Computed values

formula; symmetry; case; functional; remark; surface energy γ [J/m2]
VCo3; Pm-3m; (111) surface, 8.0 Å film; DFT-PBEsol; doubtful; 3.02
MgCdZnSe3; P3m1; (11-20) surface, 6.2 Å film; DFT-r2SCAN; -; 0.44
BiSO; I4/mmm; (100) surface, 3.9 Å film; r2SCAN+D3(BJ)-ATM; -; 0.50
(100)-oriented HfNb₂Si₂ surface; P4/mbm, no. 127; slab thickness = 13.6 Å; PET-OMat-S (machine-learned potential); -; 2.39
RuSn2; I4/mcm; (100) surface, 9.5 Å film; DFT-HSE06; doubtful: it includes the strain energy of another functional's geometry; 1.28
(010)-oriented BeHg₄Te₅ surface; Cm, no. 8; slab thickness = 4.5 Å; DFT-r2SCAN; -; 0.12
(010)-oriented ordered Cd₀.₆Hg₀.₄S surface; Imm2, no. 44; slab thickness = 10.3 Å; DFT-r2SCAN; -; 0.26
(112̄0)-oriented ZnGaAsS surface; R3m, no. 160; slab thickness = 9.8 Å; DFT-r2SCAN; -; 0.60
NbNiSi; Pnma; (001) surface, 14.0 Å film; SG4; doubtful: it includes the strain energy of another functional's geometry; 3.14
(110)-oriented Sr₄Mg₃Al surface; P4/mmm, no. 123; slab thickness = 8.6 Å; DFT-PBEsol; -; 0.59
(010)-oriented Hf₂O surface; Pnnm, no. 58; slab thickness = 8.5 Å; DFT-r2SCAN; -; 2.78
(110)-oriented NbIr₈ surface; I4/mmm, no. 139; slab thickness = 17.4 Å; DFT-PBEsol; -; 3.18
(112̄0)-oriented ThCd₂ surface; P6/mmm, no. 191; slab thickness = 7.5 Å; r2SCAN+D3(BJ)-ATM; -; 1.19
SrMg2F6; P-31m; (11-20) surface, 10.5 Å film; BLYP; doubtful: it includes the strain energy of another functional's geometry; 0.58
UNi2Sn; Fm-3m; (110) surface, 4.5 Å film; DFT-r2SCAN; doubtful: it includes the strain energy of another functional's geometry; 1.13
(110)-oriented Sr₂AgGa surface; P4/mmm, no. 123; slab thickness = 8.1 Å; AM05; doubtful: it includes the strain energy of another functional's geometry; 0.65
Ag2SO3; P21/c; (001) surface, 4.7 Å film; PET-OMAD-S (machine-learned potential); -; 0.27
(101̄0)-oriented CaLa₂Ag₆ surface; P6/mmm, no. 191; slab thickness = 7.1 Å; PET-OMat-S (machine-learned potential); -; 0.81
(110)-oriented CsKPdH₂ surface; I4mm, no. 107; slab thickness = 6.0 Å; TPSS; doubtful: it includes the strain energy of another functional's geometry; 0.13
(100)-oriented ZrTaAg surface; P4/nmm, no. 129; slab thickness = 8.5 Å; DFT-HSE06; doubtful: it includes the strain energy of another functional's geometry; 1.89
(101̄0)-oriented MgCu₃Zn₂ surface; P6₃/mmc, no. 194; slab thickness = 10.8 Å; DFT-r2SCAN; -; 1.60
(112̄0)-oriented CsBr₃ surface; R3̄m, no. 166; slab thickness = 9.6 Å; DFT-r2SCAN; -; 0.10
CaZn; Pm-3m; (110) surface, 10.2 Å film; DFT-r2SCAN; -; 0.72
(0001)-oriented Co₃PtNi₃ surface; P6₃/m, no. 176; slab thickness = 10.2 Å; DFT-r2SCAN; -; 2.05
(101)-oriented FeCo₂Al₃ surface; P4/mmm, no. 123; slab thickness = 8.0 Å; DFT-r2SCAN; doubtful: the cells may be in different spin or electronic states, so their differences needn't come from the stated change; 2.29
(100)-oriented BaMn₂Bi₂ surface; I4/mmm, no. 139; slab thickness = 6.8 Å; DFT-HSE06; "not the ground state; doubtful: it includes the strain energy of another functional's geometry"; 1.00
(112̄0)-oriented O3-NaTiS₂ surface; R3̄m, no. 166; slab thickness = 10.4 Å; HISS; doubtful: it includes the strain energy of another functional's geometry; 0.25
(101̄0)-oriented Hf₂Mn₃Ga surface; P6₃/mmc, no. 194; slab thickness = 8.5 Å; DFT-r2SCAN; -; 1.63
(110)-oriented PdAu₃In surface; Cmcm, no. 63; slab thickness = 8.0 Å; DFT-HSE06; doubtful: it includes the strain energy of another functional's geometry; 1.17
(010)-oriented SnHgS₂ surface; P1̄, no. 2; slab thickness = 10.4 Å; r2SCAN-L; doubtful: it includes the strain energy of another functional's geometry; 0.28
(112̄0)-oriented ordered Zr₀.₅Ti₀.₅As surface; P3̄m1, no. 164; slab thickness = 7.4 Å; DFT (LDA); doubtful: it includes the strain energy of another functional's geometry; 1.69
KLiS; P4/nmm; (100) surface, 4.3 Å film; DFT-PBEsol; -; 0.37